Simulation summary

crystal  space group  theory  VB1–VB2 splitting [eV]
cubic LiLaNiSn intermetallic  F-43m  r2SCAN  0.02
KBaCuBr4  P21/m  r²SCAN+rVV10  0.01